According to DFT-r2SCAN, PbGd12In3O24 [#148] (remark: the magnetic order is undecided) has a largest site-resolved magnetic moment of 6.85 Bohr magnetons, a volume magnetization μ0M of 0.02 T and an E(lowest non-FM order) − E(FM) of -6 meV per magnetic atom.
At the DFT-r2SCAN level, PdPtSi2 [Pmn21] shows a D_calc of 9.95 g cm⁻³, an energy relative to competing phases of -4 meV atom⁻¹, an E_coh of 5.39 eV per atom and a DOS(EF) of 0.23 per eV per atom.